Calculated properties

Compound	Symmetry	Theory	Remark	Result
AgBr6LiSn2	R3, rhombohedral	PET-OMat-S (machine-learned potential)	without LO-TO splitting	ω_max(Γ) 190 cm^-1
RhTeS2	C2/m	HSE06 hybrid DFT	-	mean atomic volume 20.9 Å3/atom